DFT results

With WC, we obtain for LaY2Sc3O9 (Cm) (remark: doubtful: it includes the strain energy of another functional's geometry) a formation energy of -3.52 eV/atom.
With LDA, we obtain for Cu2Ge (P4/nmm) (remark: doubtful: it includes the strain energy of another functional's geometry) a formation energy of 0.04 eV/atom.
Calculations on Au2SnBi (Pmmn) with WC yield a formation energy of -0.05 eV/atom.
With rev-vdW-DF2, we obtain for a 2D sheet of chloromagnesite (magnesium chloride) (1L) a formation energy of -2.03 eV/atom.
Calculations on RuCo6 (R-3) with PBEsol yield a formation energy of 0.11 eV/atom.
With r2SCAN, we obtain for PdGaF6 (P-1) a formation energy of -2.09 eV/atom.
Calculations on Zr4NS (I41md) with LDA (remark: doubtful: it includes the strain energy of another functional's geometry) yield a formation energy of -1.35 eV/atom.
Calculations on Ba2CaAg2S4 (C2/m) with vdW-DF-C09 (remark: doubtful: it includes the strain energy of another functional's geometry) yield a formation energy of -1.70 eV/atom.
Calculations on MAX-phase Ti2GaC with r2SCAN yield a formation energy of -0.89 eV/atom.
Calculations on TaMo (Pmmm) with BEEF-vdW (remark: doubtful: it includes the strain energy of another functional's geometry) yield a formation energy of -0.16 eV/atom.
Calculations on Ta2MoSi2 (P4/mbm) with r2SCAN+SOC yield a formation energy of -0.52 eV/atom.
Calculations on eta-Ti4Ni2O with HSE06 yield a formation energy of -1.13 eV/atom.